Compound, Symmetry, Theory, Remark, Net moment [μB/atom]
SrTlO2, R-3m, r2SCAN, -, 0.0
ScKSe2, P63/mmc, r2SCAN, -, 0.0
MnNi27O28, C2/m, r2SCANh, the magnetic order is undecided, 0.1
CaPt3O6, Cmmm, r2SCAN, -, 0.0
SnNi2Ba2P, Cmc21, r2SCAN, -, 0.0
Gd3K3O5NH, C2/m, r2SCAN, the magnetic order is undecided, 0.0
CuTi7C6N2, Fm-3m, r2SCAN, -, 0.0
Cu7O4, R-3m, r2SCAN, the magnetic order is undecided, 0.1
Au2Zr4C3, R-3m, r2SCAN, -, 0.0
ZnLi2SiSe4, Pmn21, r2SCAN+rVV10, -, 0.0
MgCa2Si3, Pnnm, PBEsol, -, 0.0
AlScBeZnO5, Pbam, r2SCAN, -, 0.0